First-principles data

Compound	Space group	Case	Method	Remark	Binding energy of the loosest H atom [eV]
cubic TbH3	Pm-3n	element: H	r²SCAN	in a cell of 16 atoms, may include the filling of a band	0.70